DFT results

r2SCAN+rVV10 predicts that the reaction Hf-O + HBr → Hf-Br + H-O of one molecule with one Hf-O bond in amorphous Hf2Si2O5N2 (at one 2.02 Å bond picked for a low transition state, with the attacked Hf bonded to 3 O and 2 N, and the leaving O to 1 Si and 1 Hf at an angle of 104° to the bond, in the product) (remark: a learned potential made the glass; the attacked bond doesn't fully break) has an internuclear distance r between the attacked hafnium and the leaving oxygen of 2.21 Å, a distance of the molecule's bromine atom from the attacked hafnium atom of 2.80 Å, a distance between the Br of the molecule and the transferred H of 2.19 Å and a r(leaving O···transferred H) of 0.99 Å.

r2SCAN+rVV10 predicts that the reaction Hf-O + CH3OH → Hf-OCH3 + H-O of one molecule with one Hf-O bond in amorphous phase of HfSiO4 (at one 2 Å bond picked for a low transition state, with the attacked Hf bonded to 6 O, and the leaving O to 1 Si and 1 Hf at an angle of 164° to the bond, with the molecule beside it, before it reacts) (remark: a learned potential made the glass; other bonds change too) has an internuclear distance r between the attacked hafnium and the leaving oxygen of 2.01 Å, a distance of the molecule's oxygen atom from the attacked hafnium atom of 3.56 Å, a distance between the O of the molecule and the transferred H of 0.99 Å and a r(leaving O···transferred H) of 4.10 Å.

r2SCAN+rVV10 gives the reaction Hf-O + NH3 → Hf-NH2 + H-O of one molecule with one Hf-O bond in amorphous La2Hf2O7 (at one 1.99 Å bond picked for a low product, with the attacked Hf bonded to 5 O, and the leaving O to 2 Hf and 2 La at angles of 95°, 124° and 127° to the bond, in the product) (remark: a learned potential made the glass; other bonds change too; the attacked bond doesn't fully break) an internuclear distance r between the attacked hafnium and the leaving oxygen of 2.17 Å, a distance of the molecule's nitrogen atom from the attacked hafnium atom of 2.20 Å, a distance between the N of the molecule and the transferred H of 3.55 Å and a r(leaving O···transferred H) of 1.04 Å.